{"formula": "WMoRhCu", "sg": "Pmmm", "case": "on the lattice of WMoRhPt", "xc": "WC", "N(E) within ~0.2 eV of EF [states/eV per atom]": 1.014, "mean Fermi speed [10⁵ m/s]": 3.402}
{"formula": "Zn2Ga2Sn", "sg": "P-3m1", "xc": "DFT-LDA", "N(E) within ~0.2 eV of EF [states/eV per atom]": 0.407}
{"formula": "In2GaNSb2", "sg": "P3m1", "xc": "HSE06 hybrid DFT", "N(E) within ~0.2 eV of EF [states/eV per atom]": 0.115}
{"formula": "A15 Nb3Ge", "case": "+0.75% uniaxial strain along [110]", "xc": "GGA-PBEsol", "N(E) within ~0.2 eV of EF [states/eV per atom]": 1.346, "longitudinal stress in uniaxial tension (+) or compression (−) [GPa]": 1.008}
{"formula": "Pd2FeAu", "sg": "P4/mmm", "xc": "GGA-PBEsol", "N(E) within ~0.2 eV of EF [states/eV per atom]": 0.693, "spin polarisation near the Fermi level [%]": -57.29, "Voigt–Reuss–Hill shear modulus [GPa]": 61.07, "Hill Young's modulus EH [GPa]": 165.4, "elastic constant C11 [GPa]": 281.9, "elastic constant C12 [GPa]": 124.9}
{"formula": "Ti2Mo2Cu", "sg": "I4/mmm", "xc": "rMS-RPBEl", "N(E) within ~0.2 eV of EF [states/eV per atom]": 0.973}
{"formula": "Cr3Si", "sg": "Pm-3n", "case": "-3% biaxial strain in the (111) plane, other dimensions held", "xc": "BLYP", "N(E) within ~0.2 eV of EF [states/eV per atom]": 0.681, "strain energy per atom [meV atom⁻¹]": 38.02, "average of the two in-plane principal stresses (tension taken as positive) [GPa]": -18.69}
{"formula": "TiAg", "sg": "Pmma", "xc": "LAK", "N(E) within ~0.2 eV of EF [states/eV per atom]": 0.709, "mean Fermi speed [10⁵ m/s]": 3.986, "spin polarisation near the Fermi level [%]": -3.08, "largest local magnetic moment (spin contribution) [μ_B]": 1.001}
{"formula": "ZrTiSi", "sg": "I4/mmm", "xc": "DFT-LDA", "N(E) within ~0.2 eV of EF [states/eV per atom]": 0.828}
{"formula": "TiNb2", "sg": "I4/mmm", "xc": "N12", "N(E) within ~0.2 eV of EF [states/eV per atom]": 1.814, "mean Fermi speed [10⁵ m/s]": 3.216, "direction-averaged Drude plasma frequency [eV]": 6.183, "in-plane Drude plasma frequency [eV]": 6.682, "bare c-axis plasma frequency ωp,c [eV]": 5.041, "⟨ρλ⟩ (orientational average) [10⁻¹⁶ Ω m²]": 5.041}
{"formula": "Ta3Ru", "sg": "P4/mmm", "xc": "HSE06 hybrid DFT", "N(E) within ~0.2 eV of EF [states/eV per atom]": 0.290, "mean Fermi speed [10⁵ m/s]": 7.461}
{"formula": "NaMoCl6", "sg": "R-3", "case": "+3% uniaxial strain along [0001], other dimensions held", "xc": "SCAN", "N(E) within ~0.2 eV of EF [states/eV per atom]": 0.593, "spin polarisation near the Fermi level [%]": 100, "largest local magnetic moment (spin contribution) [μ_B]": 0.952}
{"formula": "ZrPt4Sn", "sg": "F-43m", "xc": "DFT-LDA", "N(E) within ~0.2 eV of EF [states/eV per atom]": 0.514, "Voigt–Reuss–Hill shear modulus [GPa]": 72.72, "Hill Young's modulus EH [GPa]": 197.2, "elastic constant C11 [GPa]": 287.9, "elastic constant C12 [GPa]": 197.2, "elastic constant C44 [GPa]": 99.84}
{"formula": "Ta3Ni", "sg": "Pm-3n", "xc": "r2SCAN+rVV10", "N(E) within ~0.2 eV of EF [states/eV per atom]": 0.920}
{"formula": "Pt2CuAl", "sg": "P4/mmm", "xc": "AM05", "N(E) within ~0.2 eV of EF [states/eV per atom]": 0.187, "mean Fermi speed [10⁵ m/s]": 6.203}
{"formula": "Hf4Nb4ZnIn", "sg": "Cmmm", "xc": "HSE12s", "N(E) within ~0.2 eV of EF [states/eV per atom]": 0.841}